Computed values

- the reaction Ru(acac)2(CO)2* → Ru(acac)2(CO)* + CO* on Ru(0001) precovered with 5.0 H per nm², 1.59 nm² cell, acac: acetylacetonate: r²SCAN+rVV10//rev-vdW-DF2 (remark: the same calculation in rev-vdW-DF2 missed its lab check on clean surfaces' barriers; the search may have missed a lower arrangement of the layer; any barrier to entering the layer is left out) E_a,app (from the gas-phase reactant) -3.27 eV
- the reaction SiCl3I* → SiCl2I* + Cl* on Si-terminated Mo3Si(110): RPBE//rev-vdW-DF2 (remark: DFT didn't follow the whole path) E_a,app (from the gas-phase reactant) 0.54 eV
- the reaction SiCl3F* → SiCl2F* + Cl* on Si-terminated CoSi2(111): RPBE//rev-vdW-DF2 E_a,app (from the gas-phase reactant) 1.56 eV
- loss of one H atom from adsorbed Si2H6 to the Rh(111) surface, leaving SiH3SiH2* and H*, at a chlorine precoverage of 4.0 atoms per nm², 1.01 nm² cell: rev-vdW-DF2 (remark: this method missed its lab check on clean surfaces' barriers; any barrier to entering the layer is left out; the saddle is mainly another motion than the bond's breaking) E_a,app (from the gas-phase reactant) -0.64 eV
- reaction Ni(iPr-amd)2* → Ni(CH3CH(CH3)NC(CH3)NC(CH3)CH3)(iPr-amd)* + H* on Al/Ni-terminated NiAl(110) precovered with 2.4 CH3 per nm², 1.64 nm² cell, iPr-amd: N,N'-diisopropylacetamidinate: rev-vdW-DF2 (remark: this method missed its lab check on clean surfaces' barriers; the surface itself rearranges) E_a,app (from the gas-phase reactant) -1.12 eV
- loss of one Cl from SiCl3OC(CH3)(CHC(CH3)(O))* to form SiCl2OC(CH3)(CHC(CH3)(O))* and Cl* on Si-terminated NiSi2(111): r²SCAN+rVV10//rev-vdW-DF2 (remark: the same calculation in rev-vdW-DF2 missed its lab check) E_a,app (from the gas-phase reactant) -0.77 eV
- the reaction Ir(MeCp)(cod)* → Ir(cyclo[CCH2CH2CHCHCH2CH2CH])(MeCp)* + H* on Ir(111) precovered with 5.6 NH per nm², 1.61 nm² cell, cod: 1,5-cyclooctadiene: optB88-vdW//rev-vdW-DF2 (remark: the same calculation in rev-vdW-DF2 missed its lab check on clean surfaces' barriers; the layer has a lower arrangement that the search missed; the search may have missed a lower arrangement of the layer; any barrier to entering the layer is left out) E_a,app (from the gas-phase reactant) -0.08 eV
- the reaction Si2H6* → 2 SiH3* on Mo(110) precovered with 2.9 (CH3)3CN per nm², 1.75 nm² cell: optB88-vdW//rev-vdW-DF2 (remark: the same calculation in rev-vdW-DF2 missed its lab check on clean surfaces' barriers; the path may rise further; any barrier to entering the layer is left out; only an estimate, as no saddle converged) E_a,app (from the gas-phase reactant) -0.17 eV